compound  case  theory  remark  enthalpy at 298 K relative to the separated reactants [kJ/mol]
product complex (PC) for IrCl(CO)$_{3}$ + CH$_{3}$OH → Ir(CH$_{3}$O)(CO)$_{3}$ + HCl (protolysis, gas phase)  S = 0  PBE0-D3(BJ)//ωB97X-D3(BJ)  not checked against measurements  44.4
intermediate species in the vapor-phase ligand exchange of RhCl(CO)$_{2}$ with Al(C$_{2}$H$_{5}$)$_{3}$ producing Rh(C$_{2}$H$_{5}$)(CO)$_{2}$ and Al(C$_{2}$H$_{5}$)$_{2}$Cl  spin multiplicity 1, containing both the breaking and the forming bonds  ωB97M-V//ωB97X-D3(BJ)  not checked against measurements  -182.1
reactant complex of the gas-phase ligand exchange Si(CH3)3(N(CH3)2) + AlCl3 → SiCl(CH3)2(N(CH3)2) + Al(CH3)Cl2  S = 0  r2SCAN-D4//ωB97X-D3(BJ)  not checked against measurements  -165.4
product complex of the gas-phase protolysis Rh(cod)Cp + HI → Rh(cod)I + CpH  singlet; cod: 1,5-cyclooctadiene  ωB97M-V//ωB97X-D3(BJ)  not checked against measurements  -35.0
product complex of the vapor-phase ligand redistribution GeCl$_{4}$ + Al(CH$_{3}$)$_{3}$ → GeCl$_{3}$CH$_{3}$ + Al(CH$_{3}$)$_{2}$Cl  S = 0  PW6B95-D3(BJ)//ωB97X-D3(BJ)  not checked against measurements  -160.7
reactant complex of the gas-phase ligand exchange ZnCl2 + SiH3N(CH3)2 → Zn(N(CH3)2)Cl + SiH3Cl  S = 0  ωB97M-V//ωB97X-D3(BJ)  not checked against measurements  -89.9
the product complex of the gas-phase silylation Ti(N(CH3)2)4 + SiH4 → Ti(N(CH3)2)3(SiH3) + HN(CH3)2  singlet  PBE0-D3(BJ)//ωB97X-D3(BJ)  not checked against measurements  32.6
the reactant complex of the gas-phase protolysis Ir(MeCp)(chd) + HCOOH → Ir(HCOO)(chd) + MeCpH  singlet; MeCpH: 1-methylcyclopentadiene, chd: 1,3-cyclohexadiene  PBE0-D3(BJ)//ωB97X-D3(BJ)  not checked against measurements  -30.9